Calculated properties

## unsupported 6-cation-layer (100) slab cleaved from ferroelectric o-HfO$_2$ (Pca21), polar axis c, bare 1×2 supercell (51 Å²), 2 Sm_Hf and 1 V_O in the middle layers
r²SCAN+rVV10 results
remark: not checked against measurements; the doped film is only metastable; includes a rearrangement of a face
solution energy of Sm taking up bixbyite Sm$_2$O$_3$ and giving off monoclinic HfO$_2$: 0.825 eV per Sm
magnitude of the doping-induced change in the vacuum-level step: 0.71 eV